First-principles data

crystal & space group & system & theory & result & experiment \\
\hline
Cu2Al3 & #164 & - & rSCAN & mean density of states in a window of roughly ±0.2 eV centred on EF 0.237 states/eV per atom & - \\
TaNb3N4 & #25 & (001)-plane biaxial strain: -1% & PBE & mean density of states in a window of roughly ±0.2 eV centred on EF 0.201 states/eV per atom; strain energy Es 4.438 meV per atom; average in-plane normal stress (+ tensile, − compressive) -6.706 GPa & - \\
Pt4AgZnIn2 & P4/mmm & - & PW91 & mean density of states in a window of roughly ±0.2 eV centred on EF 0.224 states/eV per atom & - \\
HfN & #225 & with the lattice vectors of TiN & PBE+SOC & mean density of states in a window of roughly ±0.2 eV centred on EF 0.242 states/eV per atom; ⟨vF⟩ 12.63 10⁵ m/s & - \\
Ta2VTiSi4 & #25 & - & r2SCAN & mean density of states in a window of roughly ±0.2 eV centred on EF 0.398 states/eV per atom & - \\
Al & Fm-3m & - & r²SCAN+rVV10 & mean density of states in a window of roughly ±0.2 eV centred on EF 0.355 states/eV per atom; Voigt–Reuss–Hill shear modulus 45.54 GPa; VRH Young's modulus 117.7 GPa; total energy relative to the hexagonal close-packed (A3) phase -38.65 meV per atom; Poisson's ratio (Hill) 0.292; longitudinal sound velocity vl (polycrystalline) 7.395 km s⁻¹ & shear modulus = 26 GPa (fcc), Young's modulus = 70.3 GPa (293 K), Poisson's ratio = 0.33 (cast), longitudinal speed of sound = 6300 m/s (293 K) \\
VPtTe4 & #10 & (100)-plane biaxial strain: +1.5% & PBE+D3(BJ) & mean density of states in a window of roughly ±0.2 eV centred on EF 0.642 states/eV per atom; spin polarisation in the vicinity of the Fermi level 50.43 %; maximum spin magnetic moment on a single atom 1.573 μ_B; strain energy Es 3.279 meV per atom; average in-plane normal stress (+ tensile, − compressive) 1.389 GPa & - \\
Sc2BiNiO6 & #146 & - & PBEsol & mean density of states in a window of roughly ±0.2 eV centred on EF 0.412 states/eV per atom; spin polarisation in the vicinity of the Fermi level 99.87 %; maximum spin magnetic moment on a single atom 0.778 μ_B & - \\
MoB & #141 & +3% uniaxial deformation along [100], cell otherwise fixed & PBEsol & mean density of states in a window of roughly ±0.2 eV centred on EF 0.354 states/eV per atom; strain energy Es 15.29 meV per atom; axial stress under uniaxial loading (tensile positive) 15.56 GPa & - \\
W3Al & #223 & - & rVV10 & mean density of states in a window of roughly ±0.2 eV centred on EF 0.424 states/eV per atom & - \\
CoAg & #156 & - & PBEsol & mean density of states in a window of roughly ±0.2 eV centred on EF 0.580 states/eV per atom; ⟨vF⟩ 4.652 10⁵ m/s; spin polarisation in the vicinity of the Fermi level -48.67 %; maximum spin magnetic moment on a single atom 1.694 μ_B; unscreened plasma energy averaged over polarisation directions 6.322 eV; intraband plasma frequency ωp (E ∥ ab) 6.714 eV & - \\
HfNiPb5 & #123 & - & PBEsol & mean density of states in a window of roughly ±0.2 eV centred on EF 0.629 states/eV per atom & - \\